- ordered Ti2Sn0.5Ge0.5O6 in C222: DFT (PBEsol) (remark: doubtful) reciprocal of the direction-averaged inverse hole effective mass 2.774 m₀
- Fe in Fm-3m, (111) facet, slab thickness = 7.9 Å: DFT (PBE) (remark: doubtful) density of states within about 0.2 eV of the Fermi energy 2.300 states/eV per atom
- GeSb2Se4 in R3m, sheet, 1 layer: r²SCAN+rVV10 calculated minimum direct band gap 0.498 eV
- Pt3Pd2 in R-3m, (10-11) facet, slab thickness = 9.5 Å: DFT (PBE) WF 5.3 eV
- MnNiAl in P63/mmc, (11-20) surface, 8.3 Å film: DFT (PBE) WF 4.7 eV
- wurtzite ZnSe in P63mc, (10-10) surface, 10.3 Å film: DFT (PBEsol) E_surf 0.4 J m-2; vs experiment: ZnSe (F-43m): surface energy 0.6 J/m² ((110) face, fracture energy, fracture experiments)
- ordered Hf0.5Ti0.5SiC2 in P3m1, In_Si defect (site 1 of 2), 1 of 8 replaced: DFT (PBEsol) cell parameter a 3.264 Å, cell parameter along the c axis 10.95 Å, avg. dopant–NN distance (4 neighbors) 2.205 Å, volumetric strain based on volume per atom 2.850 %
- Na2MgPb in P6_3/mmc, (10-10) facet, slab thickness = 4.5 Å: DFT (PBE) E_surf 0.4 J m-2
- δ′-Ti2N in I4_1/amd, (100) facet, slab thickness = 6.2 Å: r2SCAN meta-GGA WF 3.2 eV
- Ta4CN in P-3m1, B_C defect, 1 of 4 replaced: DFT (PBEsol) cell parameter a 3.099 Å, cell parameter along the c axis 9.741 Å, avg. dopant–NN distance (6 neighbors) 2.204 Å, volumetric strain based on volume per atom 0.685 %
- KNi2Se2 in I4/mmm, (100) facet, slab thickness = 3.9 Å: DFT-LDA WF 4.6 eV
- RuPdGe2 in P2_1, (100) facet, slab thickness = 4.9 Å: DFT (PBEsol) ionization potential 4.6 eV